Calculated properties

According to PBEsol ΔSCF on r2SCAN geometries, a lithium–calcium defect pair (Li<sub>i</sub>–Ca<sub>Ga</sub>) in wurtzite gallium mononitride [P6<sub>3</sub>mc, #186] (charge 0, atom: Ca with 4 N at 2.22 to 2.24 Å, part of the defect) (remark: such values missed their lab check, which had only other elements) has a core-level Ca 2p binding-energy shift (relative to Ca on Ga's site at charge -1) of 0.41 eV.
At the PBEsol ΔSCF on r2SCAN geometries level, Ca on Hf's site next to Si on Hf's site in monoclinic HfO2 [P21/c] (charge -2, atom: Ca with 7 O at 2.18 to 2.42 Å, part of the defect) (remark: such values missed their lab check, which had only other elements) shows a core-level Ca 2p binding-energy shift (relative to Ca on Hf's site at charge -2) of 0.46 eV.